Simulation summary

With LDA, we obtain for the (10-10) surface of Ru2IrO6 (P-3m1) (11.9 Å film) (remark: doubtful: it includes the strain energy of another functional's geometry) a surface energy of 2.08 J/m2.
Calculations on the (010) surface of Mn6Co5Ge (Cmmm) (12.1 Å film) with PET-OMat-S (machine-learned potential) yield a surface energy of 2.34 J/m2.
With PBEsol+D3, we obtain for a Bi substitutional on Si in chalcopyrite-type zinc silicon phosphide (1-in-8 replacement) (remark: doubtful) a net spin moment of the cell of 0.000 μB and a largest spin moment on one atom of 0.000 μB.
Calculations on the (101) surface of Cs2TeI4 (I4/mmm) (19.3 Å film) with PBEsol+D3(BJ) yield an ionization energy of 4.86 eV.
With r2SCAN, we obtain for Hf4Bi5Sb3 (Fmm2, #42) (remark: doubtful) a density of states within about 0.4 eV of the Fermi level of 0.337 states/eV per atom.
With HSE06, we obtain for the (110) surface of Co3Pt5 (P4/mmm) (3.8 Å film) a calculated band gap of 0.00 eV.
With PBEsol, we obtain for a (0 1 0)-oriented surface of MgCd2STe2 (Imm2, #44) (film 6.6 angstroms in thickness) an ionization energy of 5.64 eV.
Calculations on an As substitutional on Ge (site 6 of 6) in SnSi6CGe6 (Cm, #8) (1-in-18 replacement) with PBEsol yield a density of states within about 0.4 eV of the Fermi level of 0.084 states/eV per atom.
Calculations on neutral Li in an interstitial position in NaSrAs (F-43m, #216) (24-site supercell) with r2SCAN (remark: doubtful: the moment doesn't fit the electron count, so bands are partly filled on this k-mesh) yield a net spin moment of the cell of 0.794 μB and a largest spin moment on one atom of 0.050 μB.
Calculations on a (0001)-oriented surface of CdSb2 (P-3m1, #164) (film 21.9 angstroms in thickness) with PBEsol yield a density of states within about 0.2 eV of the Fermi level of 0.590 states/eV per atom.
Calculations on a neutral vacant W site (site 2 of 2) in W4Mo3 (C2/m, #12) (28-site supercell, μ_Mo at the Mo-rich limit) with r²SCAN+D3(BJ)+SOC (remark: doubtful: it includes the strain energy of another functional's geometry) yield a formation energy of 3.92 eV.
With SevenNet-0 (machine-learned potential), we obtain for CaCu8As4 (I4/m, #87) an elastic constant C44 of 16.58 GPa, a Poisson's ratio (Hill average) of 0.402, a longitudinal speed of sound in a polycrystal of 3.508 km/s, a transverse speed of sound in a polycrystal of 1.420 km/s and an elastic Debye temperature of 190.2 K.
With WC, we obtain for the (110) surface of Hf3Pd5 (P4/mmm) (4.8 Å film) a density of states within about 0.2 eV of the Fermi level of 0.831 states/eV per atom.
Calculations on Au2Cu4Sn3Bi3 (P3m1, #156) with PBEsol yield a density of states within about 0.4 eV of the Fermi level of 0.411 states/eV per atom.
With r²SCAN+rVV10, we obtain for neutral antisite Te on the Nb sublattice in NbTe5 (Cmcm, #63) (36-site supercell, μ_Nb at the Nb-rich limit) (remark: doubtful: it includes the strain energy of another functional's geometry) a formation energy of 3.52 eV.
With PBEsol, we obtain for a neutral vacant Zr site (site 2 of 2) in MgZr3Pd12 (P4/mmm, #123) (32-site supercell) a density of states within about 0.4 eV of the Fermi level of 0.648 states/eV per atom.